{"formula": "bismuth oxide", "sg": "#18", "case": "ion: Cu, by: interstitial, directions: 1", "xc": "a search for hops corrected in HSE06 (with a learned potential, which alone relaxed some or all structures)", "HSE06 migration barrier of interstitial Cu along the lowest-energy path [eV]": 1.79}